According to DD-RSH-CAM, a substitutional gold impurity at the aluminum site (Au(Al)) in zinc-blende aluminum monophosphide has a nearest-neighbour Au–P distance, charge state +1 of 2.40 Å, an Au dopant offset from the lattice site at q = +1 of 0.13 Å, a nearest-neighbour Au–P distance, charge state -1 of 2.42 Å, an Au dopant offset from the lattice site at q = -1 of 0.08 Å, a nearest-neighbour Au–P distance, charge state -2 of 2.40 Å and an Au dopant offset from the lattice site at q = -2 of 0.09 Å.